Calculated properties

When Al$_{2}$Ca$_{3}$GaLa$_{3}$Si$_{3}$ in C2 is calculated with GGA-PBEsol, the v$_{L}$ (polycrystal) is 4.997 km s⁻¹, the transverse sound velocity v$_{t}$ of the polycrystalline aggregate is 2.899 km s⁻¹ and the Debye temperature derived from elastic moduli is 325.0 K.